Simulation summary

## YB$_{4}$ (yttrium tetraboride) (P4/mbm, tetragonal), C-on-B substitution (C$_{B}$) (site 2 of 3), 1/32 substitution
DFT-LDA results
energy of substitution: 1.2 eV